PBEsol on rescaled r2SCAN geometries gives a free-standing 4.12 nm thick (0001) film of WC (P-6m2) (29 atomic planes thick, tungsten outermost on each side) (remark: this method missed its lab check on elements' work functions) a Φ of 5.03 eV.
r2SCAN+rVV10 predicts that the HfCl<sub>4</sub>/m-HfO<sub>2</sub>(-111) adsorption system, fluorinated surface with 18.3 fluorine atoms/nm² (molecularly adsorbed at 0.76 per nm²) (remark: partly dissociated, with a bond stretched by over 18%; the surface is metastable, as it has a lower form; a bond of the surface opens) has a shortest bond from adsorbate Cl to surface Hf of 2.50 Å, a shortest bond from adsorbate Hf to surface F of 2.10 Å and a largest Hf-Cl bond length change upon adsorption of 0.423 Å.
HSE06-D3(BJ)//r2SCAN+rVV10 with a CCSD(T) cluster correction gives the reaction Si2H6(g) → SiH3* + SiH3* (dissociative adsorption) at the two atoms of one dimer (bare Si and bare Si) on otherwise H-covered Si0.75Ge0.25(001)-2×1 (2.41 nm² cell) (remark: not checked against measurements; one random arrangement of the alloy) a binding energy before reaction (negative if bound) of -0.43 eV and a reaction energy relative to the separated reactants of -2.74 eV.
scalar-relativistic r2SCAN predicts that an isolated pair of neutral Ar and Mo atoms (lowest electronic state found, positive if the Mo end is positive) has an electric dipole moment at an internuclear distance of 2 Å of -4.06 D, an electric dipole moment at an internuclear distance of 2.2 Å of -3.49 D, an electric dipole moment at an internuclear distance of 2.4 Å of -2.86 D, an electric dipole moment at an internuclear distance of 2.6 Å of -2.25 D, an electric dipole moment at an internuclear distance of 2.8 Å of -1.71 D and an electric dipole moment at an internuclear distance of 3 Å of -1.26 D.
rev-vdW-DF2 gives an ordered monolayer of the amine C4H11N (R-NH2 → RNH2*, R = butyl) on adsorbate-free anatase TiO<sub>2</sub>(101) (areal density 2.58 nm⁻², 1-molecule supercell) (remark: this kind of calculation missed its lab check) a monolayer thickness (top atom of the uncoated surface to top atom of the molecules, excluding H) of 3.3 Å.
ωB97M-V//ωB97X-D3(BJ) predicts that the gas-phase ion-pair formation e⁻ + Ru(cod)(CO)2 → Ru(cod)(CO)⁻ + CO⁺ + e⁻ (cod: 1,5-cyclooctadiene) (remark: not checked against measurements) has a minimum energy thermochemically required for the reaction at 0 K of 15.08 eV.
HSE06 (relaxed in HSE06) predicts that Cl on O's site in amorphous In-Ga-Zn oxide (In:Ga:Zn = 2:3:1) (at an O site originally bonded to Ga at 1.88 Å, Ga at 2.02 Å, Zn at 2.12 Å, In at 2.22 Å, Fermi level at the conduction band minimum, against ½Cl2 and ½O2) (remark: a learned potential made the glass; not checked against measurements; one site in one model) has a formation energy of the defect in the +1 charge state of 2.73 eV and a formation energy of the defect in the -1 charge state of 3.80 eV.
r2SCAN-D4/SMD//B3LYP-D4 predicts that the cleavage of the Si–Si bond in the Si cluster model SiH(SiH<sub>3</sub>)(OH)-SiH<sub>3</sub> by aqueous OH⁻ (associative attack at 1 molar etchant, with 3 more water molecules included explicitly) (remark: this method missed its lab check) has a free energy of activation ΔG<sub>act</sub> (25 °C, max. rise from reactants or any prior minimum) of 53.7 kJ/mol and a log10 k (Eyring, per bond, k in s⁻¹, 25 °C, 1 M etchant) of 3.4.
r2SCAN meta-GGA predicts that LuPd2Ge (Pnma) (r2SCAN structure, axes c < b < a) has a G/A (ballistic) across (001) of 0.196 ×10¹⁵ S/m², a G/A (ballistic) across (100) of 0.196 ×10¹⁵ S/m², a G/A (ballistic) across (010) of 0.309 ×10¹⁵ S/m², a G/A (ballistic) across (110) of 0.248 ×10¹⁵ S/m², a G/A (ballistic) across (101) of 0.201 ×10¹⁵ S/m² and a G/A (ballistic) across (011) of 0.235 ×10¹⁵ S/m².
ωB97M-V/SMD//B3LYP-D4 predicts that the Si wet-etch reaction in which two HF molecules cleave the Si-Si bond of the model cluster Si(SiH<sub>3</sub>)(OH)<sub>2</sub>-SiH<sub>3</sub> in water (extra explicit H2O: 3, etchant: 1 mol/L, preassociated, mechanism: associative) (remark: this method missed its lab check) has a Gibbs free energy of association of the separated reactants into the reactant complex at 25 °C of 27.0 kJ/mol, a Gibbs free energy of the first transition state (Si-F bond formation and 3 H transfers) relative to the separated reactants at 25 °C of 59.4 kJ/mol, a Gibbs free energy of the intermediate (adduct) relative to the separated reactants at 25 °C of 44.6 kJ/mol, a Gibbs free energy change from the separate reactants to transition state 2 (Si–Si bond rupture with 3 H transfers) at 25 °C of 74.7 kJ/mol and a G(product complex) − G(separated reactants) at 25 °C of -111.8 kJ/mol.
r2SCAN+rVV10//rev-vdW-DF2 predicts that the elementary step CH<sub>3</sub>C(C)CC(CH<sub>3</sub>)CHO* + * → CH<sub>3</sub>C(C)CC(CH<sub>3</sub>)CO* + H* on Ru(10-11) (remark: not checked against measurements) has a reaction energy with each species adsorbed separately of -0.56 eV.
a collision-limit estimate on r2SCAN-D4//PBE0-D3(BJ) gives the gas-phase reaction SnMe3(NC4H8) → SnMe3 + NC4H8 (NC4H8: pyrrolidino) (remark: not checked against measurements) a log10 of the upper-bound first-order rate constant (s⁻¹) in the high-pressure limit at 200 °C of -6.1, a log10 of the upper-bound first-order rate constant (s⁻¹) in the high-pressure limit at 300 °C of -1.6 and a log10 of the upper-bound first-order rate constant (s⁻¹) in the high-pressure limit at 400 °C of 1.5.
DD-PBE0 on HSE06 geometries predicts that the C<sub>i</sub> defect in diamond (C) (charge -1, spin 1/2, about C2v symmetry, nucleus: C with 4 C at 1.40 to 1.58 Å, 2.2 Å from the atom with the most spin, mean of 2 alike) has a ¹³C Fermi contact term a of 67.4 MHz, a dipolar ¹³C hyperfine coupling constant T (A∥ = a<sub>iso</sub> + 2T) of 5.48 MHz and an atomic spin population (Voronoi partitioning) of 0.040 electrons.
r2SCAN+rVV10//rev-vdW-DF2 predicts that the reaction CH3NC(CH3)(O)NCH3* → Me-amd* + O* on Cu(111) (Me-amd: N,N'-dimethylacetamidinate) (remark: the same calculation in rev-vdW-DF2 missed its lab check) has an activation energy from the adsorbed reactant of 0.14 eV.
PBEsol on HSE06 geometries gives interstitial N in wurtzite GaN (P63mc) (charge 0, spin 1/2, about Cs symmetry, nucleus: Ga with 4 N at 1.90 to 1.93 Å, 1.9 Å from the atom with the most spin) an e²qQ/h for ⁶⁹Ga of 12.8 MHz and an atomic spin population (Voronoi partitioning) of 0.008 electrons.
harmonic transition-state theory on r2SCAN+rVV10//rev-vdW-DF2 predicts that the formation of RhCl(PF3)* and PF3* from RhCl(PF3)2* on rhodium (111) precovered with NH at an areal density of 5.7 × 10¹⁴ cm⁻² (lateral cell area: 1.57 nm²) (remark: the same calculation in rev-vdW-DF2 missed its lab check on clean surfaces' barriers; the barrier may be too high, as the path starts above the reactants' lowest state; an earlier saddle may be higher; the slab's lower magnetic state isn't used; may be too fast, as any rise to the separated fragments isn't counted) has a log₁₀ of the forward rate constant k<sub>f</sub> (s⁻¹) at 200 °C of 6.6, a log₁₀ of the forward rate constant k<sub>f</sub> (s⁻¹) at 300 °C of 7.6, a log₁₀ of the forward rate constant k<sub>f</sub> (s⁻¹) at 400 °C of 8.2 and a log10 γ (reaction probability per gas-phase collision with the surface, no blocking by the layer, 300 °C) of 0.0.